{"formula": "the reaction cyclo[CH(O)CHCHCH2CHCH]* + O* → cyclo[CH(O)CHCHCHCHCH]* + OH* on Ir(100)", "xc": "rev-vdW-DF2", "remark": "not checked against measurements", "ΔE_rxn (species adsorbed separately) [eV]": -0.36}